Calculations on Ca3Mg3Pd5AuGa6 [P31m] (far pair) with HISS (remark: doubtful: it includes the strain energy of another functional's geometry) yield an E$_{int}$ of the pair (< 0 for attraction) of -0.006 eV.
Calculations on GaAl$_5$ [No. 187] with DFT (r2SCAN) yield a volume of 16 Å3/atom.
With EV93, we obtain for a (0001)-oriented film of Ca (about 13 Å thick, with Cd for the outermost Ca) an average DOS within approximately ±0.2 eV of the Fermi level of 0.934 states/eV per atom.
With PBEsol+DMFT, we obtain for a Ge$_\text{In}$ center in Co$_4$InSe$_8$ [No. 216] (1 in 4) a largest local d moment surviving at long times in the paramagnet of 0.131 Bohr magnetons and a largest instantaneous d-electron local moment of 1.338 Bohr magnetons.
Calculations on a (110)-oriented film of RhPtPd$_2$Ga$_2$ (about 7 Å thick (on the ordered crystal's own axes), with Sn for the outermost Ga) with SG4 yield an electron work function of 4.5 eV.
With hybrid DFT (HSE06), we obtain for a (001)-oriented surface of MgV$_2$O$_6$ [No. 15] (8.1 Å film) an E$_{vac}$ − E$_{VBM}$ of 9.4 eV.
Calculations on NbPdZn$_2$ [No. 123] with PET-MAD-S 1.6 (machine-learned potential) (remark: without LO-TO splitting) yield an ω$_{max}$(Γ) of 221 cm-1.
With r²SCAN+rVV10, we obtain for a 2D slab of 4H-PbI$_2$ (4 layers) an E$_{vac}$ − E$_{VBM}$ of 6.5 eV.